Calculated properties

* I in place of one Si atom in the top plane of the Mo/Si-terminated tetragonal MoSi2(110) surface, I relaxes off the site: rev-vdW-DF2 height of I above the clean surface's top atoms 2.03 Å, displacement of I from the lattice site 2.30 Å, distance from I to the nearest Si 2.76 Å, distance from I to the nearest Mo 3.05 Å, Bader charge of I -0.40 e, largest displacement of a host atom 0.25 Å